Calculated properties

chalcopyrite GaCuSe<sub>2</sub> (I-42d), uniaxial strain ε = -0.8% along [100]
functional: HSE06 hybrid DFT
c-axis lattice parameter: 11.14 angstrom
crystal density: 5.466 g/cm^3
⟨d<sub>NN</sub>⟩: 2.429 angstrom
d<sub>min</sub>(Se–first shell): 2.427 angstrom
distance from Se to its farthest first-shell neighbor: 2.434 angstrom
average strain perpendicular to the loading direction: 0.293 %
experiment: unstrained GaCuSe2 (chalcopyrite, I-42d): a = 5.614, c = 11.03 Å (298 K), density = 5.56 g/cm³

C40 CrSi<sub>2</sub> (P6<sub>2</sub>22), -3% biaxial (0001) strain at constant perpendicular cell length
functional: DD-r2SCANH
calculated band gap: 0.91 eV
experiment: unstrained CrSi2 (P6222): band gap = 0.34 eV (300 K, bulk sample)